Computed values

1. monoclinic arsenic selenide in P2_1/c, monoclinic, Au dopant on an As site, 4e site, 3 × Se at avg. 2.43 Å, all Δμ = 0 vs. the pure elements: rev-vdW-DF2 with HSE06 band edges (remark: not checked against measurements) formation energy with Fermi level in mid gap 1.46 eV, most stable charge with Fermi level in mid gap -1 e